Calculated properties

| compound | space group | system | functional | result |
|---|---|---|---|---|
| Zr2Fe3Co | P63/mmc | cell parameters taken from Nb2Fe3Co | DFT (PBEsol) | density of states within about 0.4 eV of the Fermi level 1.167 states/eV per atom; spin polarisation near the Fermi level 1.52 %; largest spin moment on one atom 0.610 μB |
| In5Ga3P8 | C2/m | - | DFT (LDA) | density of states within about 0.4 eV of the Fermi level 0.462 states/eV per atom |
| Ti3VS3Se5 | P3m1 | uniaxial strain ε = -1.5% along [1-100] | BEEF-vdW | density of states within about 0.4 eV of the Fermi level 0.466 states/eV per atom; spin polarisation near the Fermi level -10.23 %; largest spin moment on one atom 0.866 μB |
| Pb3Hg3S2Te4 | P4mm | - | LDA (VWN) | density of states within about 0.4 eV of the Fermi level 0.456 states/eV per atom |
| Si6C5Sn | P3m1 | - | r2SCAN+rVV10 | density of states within about 0.4 eV of the Fermi level 0.221 states/eV per atom |
| Au7Cu2In2 | Immm | - | DFT (PBEsol) | density of states within about 0.4 eV of the Fermi level 0.313 states/eV per atom |
| Sr3Ru2Se7 | I4/mmm | - | DFT (r2SCAN) | density of states within about 0.4 eV of the Fermi level 0.699 states/eV per atom |
| CrNi3 | R-3m | - | DFT (PBEsol) | density of states within about 0.4 eV of the Fermi level 1.255 states/eV per atom; spin polarisation near the Fermi level 57.61 %; largest spin moment on one atom 1.908 μB |
| C18H12CuS12 | P-1 | ε_biax = +0.75% in the (010) plane | r2SCAN+D3(BJ) | density of states within about 0.4 eV of the Fermi level 0.135 states/eV per atom; energy relative to the unstrained cell 0.154 meV/atom; mean in-plane stress, positive in tension 0.294 GPa |
| C10H4Bi2S2 | P21/c | ε_biax = -1% in the (001) plane | r2SCAN+D3(BJ)+SOC | density of states within about 0.4 eV of the Fermi level 0.089 states/eV per atom |
| VMoP2 | P-3m1 | - | MS2 | density of states within about 0.4 eV of the Fermi level 0.509 states/eV per atom |
| Y2Co4SiGe | Amm2 | AFM, alternating (010) planes | DFT (r2SCAN) | density of states within about 0.4 eV of the Fermi level 0.573 states/eV per atom; largest spin moment on one atom 1.285 μB; energy relative to the ferromagnetic start 3.43 meV per Co atom |